Compound & Space group & Case & Theory & Remark & Result \\
\hline
Si-I & - & Al–Al defect pair (AlSi–AlSi), total magnetization (μB): 0 for q = 0, 1 for q = -1 & DD-r²SCAN & such values missed their lab check & vertical luminescence energy for conduction-band electron capture, initial defect charge 0 0.50 eV; vertical electron photoionization energy of the defect in charge state -1 0.91 eV; photon energy of vertical emission on hole capture at charge -1, if radiative 0.24 eV; vertical absorption energy for exciting a valence band electron to the defect at charge 0 0.65 eV \\
baddeleyite-type HfO$_{2}$ & - & vacancy–Sc defect pair (VO–ScHf), oxygen site having 4 hafnium neighbours, mean distance 2.20 Å, excess of spin-up over spin-down worth 1 μB at charge 0 and 0 μB at charge -1, charge 0 relaxed to a metastable form & r²SCAN & such energies were too low in their lab check & vertical luminescence energy for conduction-band electron capture, initial defect charge 0 0.42 eV; vertical electron photoionization energy of the defect in charge state -1 2.26 eV \\
beta-Si$_{3}$N$_{4}$ & - & H–vacancy defect pair (H$_\text{i}$–V$_\text{Si}$), total magnetic moment 0 μB for q = -1 and 1 μB for q = -2, metastable configuration at q = -2 & HSE06 & a lower electronic state was found; one charge is never the lowest (negative U); such energies were too low in their lab check & vertical luminescence energy for conduction-band electron capture, initial defect charge -1 0.08 eV; vertical electron photoionization energy of the defect in charge state -2 5.58 eV; photon energy of vertical emission on hole capture at charge -2, if radiative 0.18 eV; vertical absorption energy for exciting a valence band electron to the defect at charge -1 5.69 eV \\
C & Fd-3m & interstitial C, net spin 1 μB at charge +1 and 0 μB at charge 0 & r²SCAN & the spin is unsure; may be a broken-symmetry spin state; such energies were too low in their lab check & vertical luminescence energy for conduction-band electron capture, initial defect charge +1 3.62 eV; vertical electron photoionization energy of the defect in charge state 0 3.94 eV; photon energy of vertical emission on hole capture at charge 0, if radiative 0.42 eV; vertical absorption energy for exciting a valence band electron to the defect at charge +1 0.74 eV \\
c-BN & - & N monovacancy (VN), total magnetization (μB): 0 for q = +3, 1 for q = +2 & r²SCAN & one charge would lose its carrier to a band; such energies were too low in their lab check & vertical luminescence energy for conduction-band electron capture, initial defect charge +3 4.29 eV; vertical absorption energy for exciting a valence band electron to the defect at charge +3 0.71 eV \\
alpha-quartz SiO$_{2}$ & P3$_{2}$21, No. 154 & vacancy–Zr defect pair (VO–ZrSi), total magnetic moment 0 μB for q = +2 and 1 μB for q = +1, metastable configuration at q = +2 & HISS & one charge is never the lowest (negative U); such values missed their lab check & vertical luminescence energy for conduction-band electron capture, initial defect charge +2 3.50 eV; vertical electron photoionization energy of the defect in charge state +1 8.91 eV; photon energy of vertical emission on hole capture at charge +1, if radiative 0.07 eV; vertical absorption energy for exciting a valence band electron to the defect at charge +2 5.48 eV \\
anatase TiO2 & I41/amd & N on O's site, net spin 1 μB at charge +4 and 2 μB at charge +3, in a metastable form at charge +4 & DD-r²SCAN & it has rearranged away from the named sites; one charge is never the lowest (negative U); the host also self-traps holes; such values missed their lab check & photon energy of vertical emission on hole capture at charge +3, if radiative 0.08 eV \\
C-type Y$_{2}$O$_{3}$ & - & Bi replacing Y (BiY), yttrium site having 6 oxygen neighbours, mean distance 2.28 Å, excess of spin-up over spin-down worth 0 μB at charge -2 and 1 μB at charge -3, charge -3 relaxed to a metastable form & HISS & one charge is never the lowest (negative U); the host also self-traps holes; such values missed their lab check & photon energy of vertical emission on hole capture at charge -3, if radiative 4.74 eV \\
wurtzite AlN & P63mc & Ga on Al's site next to a vacancy of Al, net spin 3 μB at charge 0 and 2 μB at charge -1 & DD-r²SCAN & such values missed their lab check & vertical luminescence energy for conduction-band electron capture, initial defect charge 0 3.43 eV; vertical electron photoionization energy of the defect in charge state -1 4.86 eV; photon energy of vertical emission on hole capture at charge -1, if radiative 1.78 eV; vertical absorption energy for exciting a valence band electron to the defect at charge 0 3.22 eV \\
4H-SiC & P6$_{3}$mc, No. 186 & vacancy–Sc defect pair (VSi–ScSi), first defect on the hexagonal (h) and second on the cubic (k) Si site, net magnetic moment 3 μB when the charge is -2 and 2 μB when it is -3 & DD-r²SCAN & the same atoms are lower as another defect; the spin is unsure; the pair isn't bound at some charges; such values missed their lab check & vertical luminescence energy for conduction-band electron capture, initial defect charge -2 0.28 eV; vertical electron photoionization energy of the defect in charge state -3 1.06 eV; photon energy of vertical emission on hole capture at charge -3, if radiative 2.44 eV; vertical absorption energy for exciting a valence band electron to the defect at charge -2 3.22 eV \\
hexagonal La2O3 & P-3m1 & C on La's site, net spin 3 μB at charge +4 and 2 μB at charge +3, in a metastable form at charge +3 & HISS & it has rearranged away from the named sites; the same atoms are lower as another defect; the spin is unsure; such values missed their lab check & vertical luminescence energy for conduction-band electron capture, initial defect charge +4 3.74 eV \\
sinoite (Si$_{2}$N$_{2}$O) & - & F replacing O (FO), total magnetic moment 1 μB for q = 0 and 0 μB for q = -1, metastable configuration at q = 0 & HSE06 & one charge is never the lowest (negative U); it has rearranged away from the named sites; such energies were too low in their lab check & vertical luminescence energy for conduction-band electron capture, initial defect charge 0 0.39 eV; vertical electron photoionization energy of the defect in charge state -1 5.66 eV; photon energy of vertical emission on hole capture at charge -1, if radiative 0.93 eV; vertical absorption energy for exciting a valence band electron to the defect at charge 0 6.20 eV \\